Q: What does HSE06 give for the (110) surface of AuAg4 [I4/mmm] (6.1 Å film) (remark: doubtful: it includes the strain energy of another functional's geometry)?
A: The surface energy γ is 0.9 J/m2.

Q: What does SevenNet-l3i5 (machine-learned potential) give for the (11-20) surface plane of TiSe (titanium(II) selenide) [P-6m2, hexagonal] (10.1 Å film)?
A: The surface energy γ is 0.9 J/m2.

Task: estimate the HISS result for the (0 0 1) surface plane of orthorhombic gadolinium orthochromite (10.5 Å film) (remark: not the ground state; doubtful: it includes the strain energy of another functional's geometry).
Answer: surface energy γ 1.8 J/m2

Task: estimate the HSE06 result for the (0 1 0) surface plane of Mo8Ti [C2/m, monoclinic] (4.4 Å film) (remark: doubtful: it includes the strain energy of another functional's geometry).
Answer: surface energy γ 3.1 J/m2

Task: estimate the HSE06 result for the (10-10) surface plane of Sc2S3 (discandium trisulfide) [R-3c, rhombohedral] (5.5 Å film).
Answer: surface energy γ 0.8 J/m2

Task: estimate the HSE06 result for the (100) surface of Hg2SnSiAs4 [I-4] (12.0 Å film) (remark: doubtful: it includes the strain energy of another functional's geometry).
Answer: surface energy γ 0.5 J/m2

Task: estimate the r²SCAN+D3(BJ)-ATM result for the (1 0 0) surface plane of InP (indium monophosphide) [P42/mnm, tetragonal] (14.3 Å film).
Answer: surface energy γ 0.6 J/m2
Experimentally, InP (F-43m) has a surface energy of 0.86 J/m² (single crystal, (110) face, indentation bend fracture).

Q: What does mBEEF give for the (1 0 0) surface plane of Pd3Co [I4/mmm, tetragonal] (7.6 Å film) (remark: doubtful: it includes the strain energy of another functional's geometry)?
A: The surface energy γ is 1.3 J/m2.

Task: estimate the HSE06 result for the (11-20) surface of Pt3Cu [R-3m] (5.4 Å film) (remark: doubtful: it includes the strain energy of another functional's geometry).
Answer: surface energy γ 2.1 J/m2

Task: estimate the LDA result for the (1 0 1) surface plane of GaRhSr [P4/nmm, tetragonal] (15.0 Å film) (remark: doubtful: it includes the strain energy of another functional's geometry).
Answer: surface energy γ 1.2 J/m2

Q: What does PBEsol give for the (110) surface of PtNiCu3 [Imm2] (8.4 Å film)?
A: The surface energy γ is 1.7 J/m2.

Q: What does r2SCAN give for the (0 1 0) surface plane of TlK2Br3 [Immm, orthorhombic] (6.5 Å film)?
A: The surface energy γ is 0.1 J/m2.

Task: estimate the HSE06 result for the (100) surface of RuIr5 [Cmmm] (7.6 Å film) (remark: doubtful: it includes the strain energy of another functional's geometry).
Answer: surface energy γ 3.5 J/m2

Q: What does HSE06 give for the (0 1 0) surface plane of BaSi (barium monosilicide) [Pnma, orthorhombic] (6.1 Å film) (remark: doubtful: it includes the strain energy of another functional's geometry)?
A: The surface energy γ is 0.6 J/m2.

Task: estimate the HSE06 result for the (010) surface of CoGa2 [Fddd] (6.5 Å film) (remark: doubtful: it includes the strain energy of another functional's geometry).
Answer: surface energy γ 1.5 J/m2

Q: What does PET-OMAD-S (machine-learned potential) give for the (1 0 0) surface plane of Mo5Ta3 [I4mm, tetragonal] (6.7 Å film)?
A: The surface energy γ is 3.0 J/m2.